Zr_Si defect 0.6 Å beneath the Co/Si-terminated (100) surface of CoSi
functional: rev-vdW-DF2
height of Zr above the clean surface's top atoms: -0.29 Å
displacement of Zr from the lattice site: 0.36 Å
distance from Zr to the nearest Co: 2.38 Å
distance from Zr to the nearest Si: 2.76 Å
Bader charge of Zr: 1.34 e
largest displacement of a host atom: 0.23 Å